Calculated properties

Calculations on TiCoCu2 (P4mm) (+1.5% biaxial strain in the (001) plane) with PBEsol yield a density of states at the Fermi level of 0.471 states/eV per atom, a mean Fermi velocity of 3.434 10⁵ m/s, an energy relative to the unstrained cell of 4.798 meV/atom and a mean in-plane stress, positive in tension of 4.426 GPa. With LDA, we obtain for Mn3Pt (P63/mmc) (+3% uniaxial strain along [1-100]) a density of states at the Fermi level of 0.504 states/eV per atom, an energy relative to the unstrained cell of 12.41 meV/atom and a uniaxial stress, positive in tension of 11.56 GPa. With LDA, we obtain for CaZrC4 (P-1) a density of states at the Fermi level of 0.246 states/eV per atom. Calculations on 4H-Cu with PBEsol yield a density of states at the Fermi level of 0.304 states/eV per atom and a mean Fermi velocity of 9.714 10⁵ m/s. Calculations on cobalt nickel silicide (CoNiSi) (P6_3/mmc) (lattice parameters set to PdNiSi values) with revPBE yield a density of states at the Fermi level of 0.855 states/eV per atom, a spin polarisation near the Fermi level of -37.17 % and a largest spin moment on one atom of 1.118 μB. With WC, we obtain for platinum nickel silicide (PtNiSi) (P6_3/mmc) (at 10 GPa) a density of states at the Fermi level of 0.499 states/eV per atom. Calculations on Ti2SiGe (Pmmm) with PBE+SOC (remark: doubtful) yield a density of states at the Fermi level of 0.518 states/eV per atom. With vdW-DF-cx, we obtain for MoSe3SnTe (P3m1) a density of states at the Fermi level of 0.323 states/eV per atom. Calculations on tungsten bismuth iodide (WBiI) (P-6m2) with r2SCAN+rVV10 yield a density of states at the Fermi level of 0.949 states/eV per atom. Calculations on intermetallic LuAuSn (P6_3mc) (at 3 GPa) with TPSS yield a density of states at the Fermi level of 0.153 states/eV per atom. With PW91, we obtain for Al3SiTiZr3 (Pm) (remark: doubtful) a density of states at the Fermi level of 0.628 states/eV per atom. With PBEsol, we obtain for Ge2NiPt5Si2 (Cm) (-1% (001) biaxial strain) a density of states at the Fermi level of 0.366 states/eV per atom.